{"compound": "reaction Ti(N(CH3)2)2Cl* → Ti(N(CH3)2)Cl* + N(CH3)2* on Si-terminated C49-TiSi2(021) (axes a < c < b)", "method": "harmonic transition-state theory on r2SCAN+rVV10//rev-vdW-DF2", "remark": "the same calculation in rev-vdW-DF2 missed its lab check on barriers", "log10 k_fwd (s⁻¹) at 200 °C": 12.0, "log10 k_fwd (s⁻¹) at 300 °C": 12.2, "log10 k_fwd (s⁻¹) at 400 °C": 12.3, "log10 of the site-normalized backward rate constant in s⁻¹ at unit coverages, 300 °C": 7.2}